Computed values

With r2SCAN+U, we obtain for TmMnO3 [Pnma] an enthalpy of formation of -3.1 eV per atom.
Calculations on C40H24S2 [P-1] with r2SCAN+rVV10 yield an enthalpy of formation of 0.1 eV per atom.
Calculations on Ca2PtCu4Ge3 [P-4m2] with r2SCAN yield an enthalpy of formation of -0.4 eV per atom.
With r2SCAN+rVV10, we obtain for CsH2I [Pmmn] an enthalpy of formation of -0.9 eV per atom.
With r2SCAN, we obtain for Y3Ni4In2 [C2/m] an enthalpy of formation of -0.4 eV per atom.
Calculations on SrRhRuO6 [P312] with r2SCAN yield an enthalpy of formation of -1.5 eV per atom.
With r2SCAN, we obtain for Ba2Sr6Mg [P-6m2] an enthalpy of formation of 0.0 eV per atom.
Calculations on W2Co3Rh3 [P-6m2] with r2SCAN yield an enthalpy of formation of -0.1 eV per atom.
With r2SCAN, we obtain for cubic potassium trifluorozincate an enthalpy of formation of -2.8 eV per atom.
Calculations on PbMgOsO6 [P312] with r2SCAN yield an enthalpy of formation of -1.5 eV per atom.
Calculations on Sc2MgAg2 [P4/mbm] with r2SCAN yield an enthalpy of formation of -0.2 eV per atom.
With r2SCAN+rVV10, we obtain for Li2YCl5 [Cmcm] an enthalpy of formation of -2.3 eV per atom.
Calculations on C10H14Cl2N2O2Pd [P-1] with r2SCAN+rVV10 yield an enthalpy of formation of -0.2 eV per atom.
With r2SCAN+rVV10, we obtain for Ca2Sn2S5 [Cmc21] an enthalpy of formation of -1.3 eV per atom.
With r2SCAN+rVV10, we obtain for Na3YbBr6 [C2] an enthalpy of formation of -1.8 eV per atom.
Calculations on Hf6ON2 [P-31m] with r2SCAN yield an enthalpy of formation of -1.5 eV per atom.
With r2SCAN, we obtain for ZrMoFe4 [F-43m] an enthalpy of formation of 0.0 eV per atom.
Calculations on C24H40O6 [P-1] with r2SCAN+rVV10 yield an enthalpy of formation of -0.3 eV per atom.
With r2SCAN, we obtain for Rb2Pb(SeO3)2 [R-3m] an enthalpy of formation of -1.4 eV per atom.
With r2SCAN+rVV10, we obtain for CrF6 [R-3] an enthalpy of formation of -2.2 eV per atom.
Calculations on LaZn2Sn2 [Cmcm] with r2SCAN yield an enthalpy of formation of -0.4 eV per atom.
With r2SCAN, we obtain for CaIr3Sn7 [R-3c] an enthalpy of formation of -0.4 eV per atom.
With r2SCAN+U, we obtain for Rb2PuI4Cl2 [C2/m] an enthalpy of formation of -1.7 eV per atom.
With r2SCAN, we obtain for NaFeTiTe3 [P-1] an enthalpy of formation of -0.7 eV per atom.